Computed values

Compound & Space group & Functional & Result \\
\hline
In$_3$Ga$_4$Sn$_4$ & Amm2 & r²SCAN & worst-axis ρ$_{0λ}$ 15.7 ×10⁻¹⁶ Ω m² \\
Ba$_5$BiI$_5$ & C2/m & r2SCAN+rVV10 & worst-axis ρ$_{0λ}$ 64.6 ×10⁻¹⁶ Ω m² \\
HfTi$_2$NiPd$_3$As$_4$ & Pm & r²SCAN & worst-axis ρ$_{0λ}$ 187 ×10⁻¹⁶ Ω m² \\
La$_2$Au$_4$InGa$_3$ & P$\bar{4}$m2 & r²SCAN & worst-axis ρ$_{0λ}$ 18.1 ×10⁻¹⁶ Ω m² \\
Y$_3$Ni$_2$Au & P4/mmm & r²SCAN & worst-axis ρ$_{0λ}$ 11.6 ×10⁻¹⁶ Ω m² \\
MnCo$_2$ & Cmmm & r²SCAN & worst-axis ρ$_{0λ}$ 20.7 ×10⁻¹⁶ Ω m²; charge-current spin polarization P$_j$ 84 % \\
LaGd2Mg3Pd2Au & Amm2 & r²SCAN & worst-axis ρ$_{0λ}$ 30.3 ×10⁻¹⁶ Ω m² \\
Pt$_5$Cu$_2$ & C2/c & r²SCAN & worst-axis ρ$_{0λ}$ 17.0 ×10⁻¹⁶ Ω m² \\
Ti$_3$PdPt$_2$ & Cmmm & r²SCAN & worst-axis ρ$_{0λ}$ 12.4 ×10⁻¹⁶ Ω m² \\
Ca$_3$Rh$_2$Zn$_3$ & Pnma & r²SCAN & worst-axis ρ$_{0λ}$ 32.3 ×10⁻¹⁶ Ω m² \\
Bi$_2$PtIrO$_8$ & P2/m & r²SCAN & worst-axis ρ$_{0λ}$ 255 ×10⁻¹⁶ Ω m² \\
Ni$_8$Sb & I4/mmm & r²SCAN & worst-axis ρ$_{0λ}$ 8.89 ×10⁻¹⁶ Ω m²; charge-current spin polarization P$_j$ 34 % \\
Mg$_5$RhPt$_4$ & P4/mmm & r²SCAN & worst-axis ρ$_{0λ}$ 21.9 ×10⁻¹⁶ Ω m² \\
CaNiGa5 & P4/mmm & r²SCAN & worst-axis ρ$_{0λ}$ 18.0 ×10⁻¹⁶ Ω m² \\
Ca$_2$LaNi$_3$Pt$_6$ & R$\bar{3}$m & r²SCAN & worst-axis ρ$_{0λ}$ 26.4 ×10⁻¹⁶ Ω m²; charge-current spin polarization P$_j$ -5 % \\
AgTeSe$_3$ & C2/m & r2SCAN+rVV10 & worst-axis ρ$_{0λ}$ 820 ×10⁻¹⁶ Ω m² \\